Calculated properties

Compound; Case; Functional; Shortest N-Cu bond length between adsorbate and surface [angstrom]
NH2 adsorbed on bare Cu(111); coverage 1.14 per nm², intact; rev-vdW-DF2; 1.98